Within GGA-PBEsol, BaSeAsPO8 (Cm) is found to have an electron effective mass m* of 0.87 m_0.
Within r²SCAN, Mg2SiGeP2As2 (C2) is found to have a calculated bandgap of 1.59 eV.
the NiCaO3 (11-20) surface (R-3c) (10.6 Å thick layer) was studied in r2SCAN+rVV10, where its ionization potential (IP) equals 6.51 eV.
The (010) surface of VW2GeSi5 (Fmm2) (6.8 Å film) was studied in r2SCAN+rVV10 (remark: doubtful: it includes the strain energy of another functional's geometry), where its surface energy equals 2.70 J/m2.
Within PET-OMat-S (machine-learned potential), MoNbN (P4/nmm) is found to have an elastic stiffness constant C44 of 111.3 GPa, a Voigt-Reuss-Hill Poisson ratio ν_VRH of 0.284, an aggregate compressional wave velocity V_P of 7.263 km s⁻¹, a polycrystalline shear wave velocity of 3.991 km s⁻¹ and a θ_D^el of 568.3 K.
A neutral In-on-Ga antisite (site 1 of 2) in InGa3Al2N6 (P2) (24-atom cell) was studied in r²SCAN, where its average outward movement of the atoms coordinating the defect site equals 0.138 Å and its maximum atomic displacement in the host lattice equals 0.147 Å.
F replacing C (FC) (next to 3 Hf and 3 Zr) in Zr3Hf2C2N3 (R3m) (on 1 of 8 sublattice sites) was studied in GGA-PBEsol (remark: doubtful), where its substitutional energy equals -1.77 eV.
Within TASK, BaSb2AlGaO7 (R3) is found to have a harmonic average of the effective mass of holes over crystal directions of 1.768 m_0.
Ta replacing Sc (TaSc) in Rh5Sc2B2Ge (P4/mbm) (on 1 of 8 sublattice sites) was studied in r²SCAN, where its unit cell dimension a equals 9.104 Å, its lattice constant c equals 3.167 Å, its average distance from the dopant site to its 17 nearest neighbors equals 2.900 Å and its relative change in mean atomic volume equals -0.115 %.
Within PBEsol+DMFT, Al2NiCo2IrTi2 (P-4m2) is found to have a largest long-lived d-shell local moment in the paramagnetic state of 0.612 Bohr magnetons, a largest unscreened (instantaneous) d-shell local moment of 1.568 Bohr magnetons and a quasiparticle mass enhancement 1/Z of 1.767.
Within r2SCAN+rVV10, Ge replacing Ti (GeTi) in 1T-TiSe2 (P-3m1) (on 1 of 9 sublattice sites) is found to have a DOS within ~0.4 eV of E_F of 0.266 states/eV per atom.
Within HSE, the (010) surface of Nb2Te3 (C2/m) (3.6 Å film) is found to have an electron affinity (EA) of 4.41 eV.
Within GGA-PBEsol, the ZnNiYSi2 (100) surface (I-4m2) (3.9 Å thick layer) is found to have a work function φ of 3.92 eV.
Within GGA-PBEsol, PdTeI (P42/mmc) (remark: doubtful) is found to have a DOS within ~0.4 eV of E_F of 0.407 states/eV per atom.
GaCuSr2O3S (P4/nmm) was studied in r2SCAN+D4 (remark: doubtful: it includes the strain energy of another functional's geometry), where its formation energy from the elements equals -2.26 eV atom⁻¹.
Within GGA-PBEsol, ordered Hf0.5Zr1.5Se3 (R3) is found to have an atomic volume of 22.6 Å3/atom.
A neutral missing Al atom (VAl) in Al3Np (Pm-3m) (32-atom supercell, Al-rich conditions) was studied in rVV10, where its ΔE_f equals 2.32 eV.
A neutral In vacancy (site 2 of 3) in In3Ga4AsSb6 (P1) (28-atom cell, from the pure elements) was studied in HSE (remark: doubtful: it includes the strain energy of another functional's geometry), where its ΔE_f equals 3.20 eV.
the Ni6Y2B (111) surface (Fm-3m) (17.8 Å thick layer) was studied in HSE, where its calculated bandgap equals 0.00 eV.
BaSiTe3 (P-1) was studied in GGA-PBEsol, where its formation energy from the elements equals -0.70 eV atom⁻¹.
Mn replacing Ta (MnTa) (site 2 of 2) in Zn3Ta (P63/mmc) (on 1 of 12 sublattice sites) was studied in r2SCAN+rVV10, where its DOS within ~0.4 eV of E_F equals 0.333 states/eV per atom, its degree of spin polarisation around E_F equals 4.75 %, its total spin moment m_s of the cell equals 2.498 Bohr magnetons and its maximum spin magnetic moment on a single atom equals 3.512 Bohr magnetons.
Within r²SCAN, Ta6Y3ON11 (Cm) (dopants on mutually distant sites) (remark: doubtful: the reference from which the result counts may be unsound) is found to have a pair interaction energy (negative = attractive) of 1.131 eV.
AlZnCuNi (P4mm) was studied in WC, where its DOS within ~0.4 eV of E_F equals 0.349 states/eV per atom.
the Cu4Ag3 (100) surface (I4/mmm) (4.2 Å thick layer) was studied in HSE12s (remark: doubtful), where its work function φ equals 4.04 eV.
Within optPBE-vdW, Zn4PdPt2 (I4/mmm) is found to have a DOS within ~0.4 eV of E_F of 0.285 states/eV per atom.
O substituting for S in Ca2BiS (R-3m) (1 in 7) was studied in r²SCAN, where its unit cell dimension a equals 4.046 Å, its lattice constant c equals 22.91 Å, its average distance from the dopant site to its 6 nearest neighbors equals 2.559 Å and its relative change in mean atomic volume equals -2.867 %.
Within optPBE-vdW, the (100) surface of Rh2AgGa2 (P4/mbm) (3.5 Å film) is found to have a work function φ of 4.35 eV.
AlNi4Hf2Mg (P-3m1) was studied in SevenNet-l3i5 (machine-learned potential), where its atomic volume equals 15.1 Å3/atom.
Within PBEsol+DMFT, the AlWNbTi (110) surface (P4mm) (11.5 Å thick layer) is found to have a largest long-lived d-shell local moment in the paramagnetic state of 0.171 Bohr magnetons, a largest unscreened (instantaneous) d-shell local moment of 1.771 Bohr magnetons and a quasiparticle mass enhancement 1/Z of 1.099.
Mo11Ti (Cmmm) was studied in GGA-PBEsol, where its atomic volume equals 15.3 Å3/atom.
A neutral missing Hf atom (VHf) (site 4 of 4) in Ti2ZrHf5N4 (P1) (vs. pure elements, 36 atoms/cell) was studied in vdW-DF3-opt1 (remark: doubtful: it includes the strain energy of another functional's geometry), where its ΔE_f equals 4.21 eV.
Within vdW-DF-C09, a neutral missing Sr atom (VSr) in Cr2SrAs2 (I4/mmm) (supercell size: 25 atoms) (remark: not the ground state) is found to have a DOS within ~0.4 eV of E_F of 0.663 states/eV per atom, a degree of spin polarisation around E_F of -14.14 %, a total spin moment m_s of the cell of 24.71 Bohr magnetons and a maximum spin magnetic moment on a single atom of 2.608 Bohr magnetons.